{"formula": "MnNi₃", "case": "(111)-oriented film, approx. thickness 8 Å, Co instead of the outermost Ni", "xc": "PBEsol", "remark": "doubtful", "density of states within about 0.2 eV of the Fermi level [states/eV per atom]": 1.186}
{"formula": "hexagonal PtTe", "sg": "P6₃/mmc", "case": "(101̄0) facet, 7.3 Å thick", "xc": "r²SCAN", "density of states within about 0.2 eV of the Fermi level [states/eV per atom]": 0.485}
{"formula": "trigonal Pt₂Ga₃", "sg": "P3̄m1", "case": "(0001) facet, 5.2 Å thick", "xc": "PBEsol", "remark": "doubtful", "density of states within about 0.2 eV of the Fermi level [states/eV per atom]": 0.299}
{"formula": "β-brass (CuZn)", "case": "(110) facet, 12.5 Å thick", "xc": "PBE", "remark": "doubtful", "density of states within about 0.2 eV of the Fermi level [states/eV per atom]": 0.331}
{"formula": "MgO", "case": "(101̄0)-oriented film, approx. thickness 12 Å, Ni instead of the outermost Mg", "xc": "PBEsol", "density of states within about 0.2 eV of the Fermi level [states/eV per atom]": 0.307}
{"formula": "WO2", "case": "(100) film, about 10 Å thick, with Se for the outermost O", "xc": "r²SCAN", "density of states within about 0.2 eV of the Fermi level [states/eV per atom]": 0.464}
{"formula": "orthorhombic PtPdAuIn", "sg": "Pmm2", "case": "(110) facet, 9.5 Å thick", "xc": "PBE", "density of states within about 0.2 eV of the Fermi level [states/eV per atom]": 0.389}
{"formula": "orthorhombic PdSi", "case": "(001) facet, 9.1 Å thick", "xc": "PBE", "density of states within about 0.2 eV of the Fermi level [states/eV per atom]": 0.456}